{"compound": "β-AgGaO2", "system": "mobile holes (h⁺)", "method": "HSE06 + SOC", "remark": "The holes are so heavy that they may hop rather than move in bands, which the calculation assumes", "absolute Seebeck coefficient S(T = 600 K) at doping level N = 1e+18 cm⁻³ [μV/K]": 846, "absolute Seebeck coefficient S(T = 600 K) at doping level N = 1e+19 cm⁻³ [μV/K]": 648, "absolute Seebeck coefficient S(T = 600 K) at doping level N = 1e+20 cm⁻³ [μV/K]": 449, "absolute Seebeck coefficient S(T = 600 K) at doping level N = 1e+21 cm⁻³ [μV/K]": 252}
{"compound": "Bi3AsS6", "space_group": "Cmc21", "system": "electrons", "method": "r2SCAN + SOC", "remark": "The undoped crystal's own electrons and holes change the coefficient by 10 μV/K or more up to 10¹⁸ per cm³ at 900 K, and the second set's often at heavier doping and lower temperature too. Those values hang on the gap, and on giving electrons and holes the same relaxation time. r2SCAN usually makes a gap too narrow. HSE06 gives these bands a gap of 1.38 eV", "absolute Seebeck coefficient S(T = 600 K) at doping level N = 1e+18 cm⁻³ [μV/K]": -688, "absolute Seebeck coefficient S(T = 600 K) at doping level N = 1e+19 cm⁻³ [μV/K]": -490, "absolute Seebeck coefficient S(T = 600 K) at doping level N = 1e+20 cm⁻³ [μV/K]": -291, "absolute Seebeck coefficient S(T = 600 K) at doping level N = 1e+21 cm⁻³ [μV/K]": -93}
{"compound": "DyAlO3", "space_group": "Pnma", "system": "electrons", "method": "HSE06", "absolute Seebeck coefficient S(T = 600 K) at doping level N = 1e+18 cm⁻³ [μV/K]": -681, "absolute Seebeck coefficient S(T = 600 K) at doping level N = 1e+19 cm⁻³ [μV/K]": -483, "absolute Seebeck coefficient S(T = 600 K) at doping level N = 1e+20 cm⁻³ [μV/K]": -286, "absolute Seebeck coefficient S(T = 600 K) at doping level N = 1e+21 cm⁻³ [μV/K]": -106}
{"compound": "RhNb3(PO4)6", "space_group": "No. 146", "system": "n-type carriers", "method": "HSE06 + SOC", "remark": "The electrons are so heavy that they may hop rather than move in bands, which the calculation assumes", "absolute Seebeck coefficient S(T = 600 K) at doping level N = 1e+18 cm⁻³ [μV/K]": -770, "absolute Seebeck coefficient S(T = 600 K) at doping level N = 1e+19 cm⁻³ [μV/K]": -571, "absolute Seebeck coefficient S(T = 600 K) at doping level N = 1e+20 cm⁻³ [μV/K]": -372, "absolute Seebeck coefficient S(T = 600 K) at doping level N = 1e+21 cm⁻³ [μV/K]": -172}
{"compound": "Cd2GeSiP4", "space_group": "No. 82", "system": "mobile holes (h⁺)", "method": "r2SCAN + SOC", "absolute Seebeck coefficient S(T = 600 K) at doping level N = 1e+18 cm⁻³ [μV/K]": 619, "absolute Seebeck coefficient S(T = 600 K) at doping level N = 1e+19 cm⁻³ [μV/K]": 425, "absolute Seebeck coefficient S(T = 600 K) at doping level N = 1e+20 cm⁻³ [μV/K]": 252, "absolute Seebeck coefficient S(T = 600 K) at doping level N = 1e+21 cm⁻³ [μV/K]": 119}
{"compound": "ordered Hg0.8Cd0.2S", "space_group": "No. 156", "system": "mobile holes (h⁺)", "method": "r2SCAN + SOC", "remark": "The undoped crystal's own electrons and holes change the coefficient by 10 μV/K or more up to 10¹⁹ per cm³ at 300 K, up to 10²⁰ at 600 K and up to 10²⁰ at 900 K, and the second set's often at heavier doping and lower temperature too. Those values, of which some even have their sign reversed, hang on the gap, and on giving electrons and holes the same relaxation time. r2SCAN usually makes a gap too narrow. HSE06 gives these bands a gap of 0.64 eV", "absolute Seebeck coefficient S(T = 600 K) at doping level N = 1e+18 cm⁻³ [μV/K]": -104, "absolute Seebeck coefficient S(T = 600 K) at doping level N = 1e+19 cm⁻³ [μV/K]": 19, "absolute Seebeck coefficient S(T = 600 K) at doping level N = 1e+20 cm⁻³ [μV/K]": 207, "absolute Seebeck coefficient S(T = 600 K) at doping level N = 1e+21 cm⁻³ [μV/K]": 94}
{"compound": "strontium magnesium silicide SrMg3Si2", "space_group": "No. 12", "system": "n-type carriers", "method": "HSE06 + SOC", "absolute Seebeck coefficient S(T = 600 K) at doping level N = 1e+18 cm⁻³ [μV/K]": 25, "absolute Seebeck coefficient S(T = 600 K) at doping level N = 1e+19 cm⁻³ [μV/K]": 26, "absolute Seebeck coefficient S(T = 600 K) at doping level N = 1e+20 cm⁻³ [μV/K]": 27, "absolute Seebeck coefficient S(T = 600 K) at doping level N = 1e+21 cm⁻³ [μV/K]": 46}
{"compound": "ordered Mg0.8Cd0.2S", "space_group": "No. 119", "system": "n-type carriers", "method": "HSE06 + SOC", "absolute Seebeck coefficient S(T = 600 K) at doping level N = 1e+18 cm⁻³ [μV/K]": -416, "absolute Seebeck coefficient S(T = 600 K) at doping level N = 1e+19 cm⁻³ [μV/K]": -225, "absolute Seebeck coefficient S(T = 600 K) at doping level N = 1e+20 cm⁻³ [μV/K]": -74}